DFT results

5-layer stack of MoS2 in AbA BaB AcA CaC AcA stacking, stacking sequence read from the bottom up, capital letters denote anions | LDA (remark: not checked against measurements) | vertical distance between the adjacent surface atomic planes of layers 1 and 2, counted from the bottom 2.926 Å | vertical distance between the adjacent surface atomic planes of layers 2 and 3, counted from the bottom 2.894 Å | vertical distance between the adjacent surface atomic planes of layers 3 and 4, counted from the bottom 2.927 Å | vertical distance between the adjacent surface atomic planes of layers 4 and 5, counted from the bottom 2.926 Å
WSe$_2$ (6 ML, layer sequence AbA BcB AbA BcB AbA BcB), stacking sequence read from the bottom up, capital letters denote anions | optB86b-vdW (remark: not checked against measurements) | vertical distance between the adjacent surface atomic planes of layers 1 and 2, counted from the bottom 3.194 Å | vertical distance between the adjacent surface atomic planes of layers 2 and 3, counted from the bottom 3.194 Å | vertical distance between the adjacent surface atomic planes of layers 3 and 4, counted from the bottom 3.195 Å | vertical distance between the adjacent surface atomic planes of layers 4 and 5, counted from the bottom 3.194 Å | vertical distance between the adjacent surface atomic planes of layers 5 and 6, counted from the bottom 3.196 Å
MoS$_2$–WS$_2$–MoS$_2$ trilayer slab with atomic planes in the sequence AbA BcB CaC from bottom to top, site order bottom to top, uppercase = anion, coherently strained layers | optB86b-vdW (remark: not checked against measurements) | vertical distance between the adjacent surface atomic planes of layers 1 and 2, counted from the bottom 3.056 Å | vertical distance between the adjacent surface atomic planes of layers 2 and 3, counted from the bottom 3.053 Å
5-layer stack of BN in Ab Ca Ac Ca Ac stacking, stacking sequence read from the bottom up, capital letters denote anions | r²SCAN+rVV10 | vertical distance between the adjacent surface atomic planes of layers 1 and 2, counted from the bottom 3.275 Å | vertical distance between the adjacent surface atomic planes of layers 2 and 3, counted from the bottom 3.269 Å | vertical distance between the adjacent surface atomic planes of layers 3 and 4, counted from the bottom 3.269 Å | vertical distance between the adjacent surface atomic planes of layers 4 and 5, counted from the bottom 3.285 Å
WS$_2$ (6 ML, layer sequence AbA BcB AbA BcB AbA BcB), stacking sequence read from the bottom up, capital letters denote anions | LDA (remark: not checked against measurements) | vertical distance between the adjacent surface atomic planes of layers 1 and 2, counted from the bottom 2.934 Å | vertical distance between the adjacent surface atomic planes of layers 2 and 3, counted from the bottom 2.943 Å | vertical distance between the adjacent surface atomic planes of layers 3 and 4, counted from the bottom 2.944 Å | vertical distance between the adjacent surface atomic planes of layers 4 and 5, counted from the bottom 2.943 Å | vertical distance between the adjacent surface atomic planes of layers 5 and 6, counted from the bottom 2.936 Å
a stack of MoSe2, WSe2 and WSe2 (bottom to top) in AbA CaC AcA stacking, sites lettered from the bottom, anions in capitals, strained to a common lattice | rev-vdW-DF2 (remark: not checked against measurements) | vertical distance between the adjacent surface atomic planes of layers 1 and 2, counted from the bottom 3.165 Å | vertical distance between the adjacent surface atomic planes of layers 2 and 3, counted from the bottom 3.175 Å